First-principles data

molybdenum (No. 229), impurity-diffusion jump of one platinum atom into a neighboring molybdenum vacancy, d = 2.73 Å, Δ(x, y, z) = (0.5, 0.5, 0.5) in fractional coordinates; r2SCAN (remark: not checked against measurements); migration barrier 0.95 eV